r²SCAN predicts that a (100)-oriented BiYBa surface [#139] (9.8-Å-thick slab) has a work function of 2.94 eV.